[DFT (r2SCAN)] EuVO4 (I41/amd): O 2p orbital occupancy per atom = 4.8, occupied O 2p band center relative to the valence band maximum = -2.18 eV
[DFT (r2SCAN)] CaLa2Si2 (P4/mbm): shear modulus = 43.5 GPa, elastic modulus (E) = 105 GPa, Poisson's ratio = 0.20, density = 4.48 g/cm3, bulk modulus B = 59.0 GPa, elastic anisotropy index Aᵁ = 0.16
[DFT (r2SCAN)] NH4AgCl3 (P-4m2): ħω_p (intraband, unscreened) = 3.30 eV, smallest principal Drude plasma energy ħω_p = 3.25 eV, first (lowest) plasmon energy = 2.27 eV, energy width of the transparent range above the plasmon = 3.35 eV, localized surface plasmon resonance quality factor −ε_1/ε_2 at 633 nm = 0.71, solar absorptance of an opaque sample = 54 %
[DFT (r2SCAN)] Sr3CaSn12 (P4/mmm): ħω_p (intraband, unscreened) = 4.64 eV, first (lowest) plasmon energy = 12.96 eV, localized surface plasmon resonance quality factor −ε_1/ε_2 at 633 nm = 1.6, solar absorptance of an opaque sample = 18 %, visible transmittance T_vis at a film thickness of 10 nm = 19 %, hyperbolic window width = 0.00 eV
[DFT (r2SCAN)] K7PbBi2B15O30 (R32): K 3p orbital occupancy per atom = 6.0, occupied K 3p band center relative to the valence band maximum = -12.77 eV, Pb 6s orbital occupancy per atom = 1.9, occupied Pb 6s band center relative to the valence band maximum = -5.96 eV, Pb 6p orbital occupancy per atom = 0.8, occupied Pb 6p band center relative to the valence band maximum = -3.79 eV
[DFT (r2SCAN)] Sc4Pd5Cu (P4/mmm) (remark: metallic, and in good metals electrons carry most of the heat): Pugh ratio (K/G) = 3.57, longitudinal sound velocity = 4.78 km/s, speed of sound (transverse waves) = 2.16 km/s, v_m = 2.43 km/s, θ_D = 283 K, minimum phonon thermal conductivity = 0.77 W/(m K)
[r2SCAN+rVV10] BaAgInTe3 (P21/m): elastic constant C44 = 17.4 GPa, elastic constant C55 = 12.3 GPa, elastic constant C66 = 13.0 GPa, elastic constant C15 = 2.6 GPa, elastic constant C25 = 5.8 GPa, elastic constant C35 = -0.1 GPa
[DFT (r2SCAN)] CaNi4Cu (F-43m): ⟨q_Bader⟩(Ca) = 1.28 e, ⟨q_Bader⟩(Ni) = -0.31 e, ⟨q_Bader⟩(Cu) = -0.04 e
[DFT (r2SCAN)] CaNi4Si2 (I4/mcm): NN Ni–Ni separation = 2.33 Å, shortest Ni–Si bond length = 2.38 Å, shortest Ca–Ni bond length = 2.84 Å
[r2SCAN+rVV10] CoRhTe4 (P2/m): worst-axis ρ_0λ = 27.7 ×10⁻¹⁶ Ω m²
[DFT (r2SCAN)] Ba2Pd2Zn (C2/c): elastic constant C11 = 56.8 GPa, elastic constant C12 = 31.9 GPa, elastic constant C13 = 33.9 GPa, elastic constant C22 = 63.6 GPa, elastic constant C23 = 35.9 GPa, elastic constant C33 = 65.3 GPa
[DFT (r2SCAN)] Mg6RhPd2 (P-3m1): ε′(633 nm) = -8.1, absorptive part ε_2 of the complex permittivity for 633 nm light = 12
[r2SCAN+rVV10] PdSnS4 (P2/m): hole band mass in a direction inclined at 8° to [001] = 0.49 m0, m_h* along b = 2.3 m0, effective hole mass along a direction tilted 8° from the normal to the b–c plane = 4.1 m0
[DFT (r2SCAN)] Zr4TaRu5 (P4/mmm): reflectivity (450 nm) = 51 %, reflectivity (550 nm) = 51 %, reflectivity (633 nm) = 51 %, reflectivity (650 nm) = 52 %
[DFT (r2SCAN)] La2Pt4AsP3 (P-4m2): ε_2 at 3 eV excluding the intraband (Drude) term = 13, ε_2 at 5 eV excluding the intraband (Drude) term = 8.4
[r2SCAN+rVV10] Cs2Au2Se3 (C2/c): ⟨q_Bader⟩(Cs) = 0.80 e, ⟨q_Bader⟩(Au) = -0.14 e, ⟨q_Bader⟩(Se) = -0.44 e